Simulation summary

compound; symmetry; functional; result
Mg3Pd12Au; P4/mmm, tetragonal; r²SCAN; "mean Bader basin volume (Mg) 5.3 Å³; mean Bader basin volume (Pd) 17.6 Å³; mean Bader basin volume (Au) 17.2 Å³"
LaAuGa3; I-4m2; r²SCAN; "mean Bader basin volume (La) 22.8 Å³; mean Bader basin volume (Au) 24.7 Å³; mean Bader basin volume (Ga) 18.0 Å³"
Rb3PbF6; P21/c, monoclinic; r²SCAN; "mean Bader basin volume (Rb) 26.9 Å³; mean Bader basin volume (Pb) 17.3 Å³; mean Bader basin volume (F) 18.6 Å³"
HfFe8Al3; P3m1, trigonal; r²SCAN; "mean Bader basin volume (Hf) 13.5 Å³; mean Bader basin volume (Fe) 14.1 Å³; mean Bader basin volume (Al) 10.6 Å³"
Au8Sn2Ge; C2/m; r²SCAN; "mean Bader basin volume (Au) 21.3 Å³; mean Bader basin volume (Sn) 20.0 Å³; mean Bader basin volume (Ge) 15.6 Å³"
C7H4N3OTl; P-1, triclinic; r2SCAN+rVV10; "mean Bader basin volume (Tl) 28.7 Å³; mean Bader basin volume (C) 9.6 Å³; mean Bader basin volume (O) 13.1 Å³; mean Bader basin volume (N) 16.7 Å³; mean Bader basin volume (H) 6.5 Å³"
EuMgPb; Pnma, orthorhombic; r²SCAN; "mean Bader basin volume (Eu) 24.1 Å³; mean Bader basin volume (Mg) 9.7 Å³; mean Bader basin volume (Pb) 53.6 Å³"
BaSn3S4; Cmcm; r2SCAN+rVV10; "mean Bader basin volume (Ba) 27.1 Å³; mean Bader basin volume (Sn) 26.0 Å³; mean Bader basin volume (S) 29.8 Å³"